DFT results

| crystal | case | method | remark | result |
|---|---|---|---|---|
| baddeleyite (zirconium dioxide) | magnesium at the zirconium position (MgZr), total magnetization (μB): 2 for q = +2, 1 for q = +1 | HSE06 | the same atoms are lower as another defect; the host also self-traps holes; such energies were too low in their lab check | vertical optical transition energy for hole ionization at q = +2 1.53 eV |
| amorphous multicomponent oxide with In, Ga and Zn cations in a mole ratio of 2:1:2 | In atom (bonded to 6 O; to 5 O without the defect; 2.73 Å from the defect) at an O vacancy holding one H (charge +1; as H on metal; the missing O was bonded to 2 In and 1 Zn; nearest metals In at 2.1 Å, Zn at 2.5 Å, Zn at 2.6 Å, In at 2.7 Å and Zn at 3.2 Å) | r2SCAN | such values missed their lab check, which had only other elements; a learned potential made the glass | ¹¹⁵In NQCC (C_Q) 301 MHz; asymmetry parameter η of the electric field gradient tensor 0.51 |